Simulation summary

When In replacing Pb (InPb) (site 1 of 2) in Pb3S2Te (C2/c, No. 15) (1 out of 18) is calculated with DFT-r2SCAN, the lattice parameter a is 7.495 Å, the cell parameter along the c axis is 7.609 Å, the avg. dopant–NN distance (6 neighbors) is 2.995 Å and the atomic volume change ΔΩ/Ω_0 is 0.413 %.
We ran DFT-PBEsol on Sb replacing S (SbS) in Cd2HgSTe2 (I-4m2, No. 119) (1 out of 5) (remark: doubtful: the moment doesn't fit the electron count, so bands are partly filled on this k-mesh) and found that its net spin magnetic moment per cell is 0.888 μB and its largest on-site spin moment is 0.204 μB.
When Mg3CdZnS3Se2 (Cm, No. 8) is calculated with PET-OMAD-S (machine-learned potential), the ΔH_f is -1.06 eV/atom.
When BaCu2P2 (I4/mmm) is calculated with DFT-r2SCAN, the ΔH_f is -0.64 eV/atom.
When In replacing Al (InAl) in HfRh4Zn2Al (P4/mmm, No. 123) (1 out of 4) is calculated with DFT-r2SCAN, the near-Fermi-level density of states (DOS, window half-width ≈ 0.4 eV) is 0.234 states/eV per atom.
We ran DFT-HSE06 on Sr2ScTiO6 (Fm-3m, No. 225) and found that its near-Fermi-level density of states (DOS, window half-width ≈ 0.4 eV) is 0.392 states/eV per atom, its G_Hill is 89.39 GPa, its VRH Young's modulus is 226.1 GPa, its C11 is 308.5 GPa, its C12 is 85.66 GPa and its C44 is 77.12 GPa.
When a neutral Al vacancy (VAl) (site 1 of 2) in AlGaN2 (P3m1, No. 156) (periodic cell with 32 atoms) is calculated with PBEsol+D3, the net spin magnetic moment per cell is 2.901 μB and the largest on-site spin moment is 0.605 μB.
We ran rVV10 on Au replacing Pt (AuPt) in PtN2O2 (R-3m, No. 166) (1 out of 7) (remark: doubtful: the cell isn't fully relaxed) and found that its net spin magnetic moment per cell is 1 μB and its largest on-site spin moment is 0.361 μB.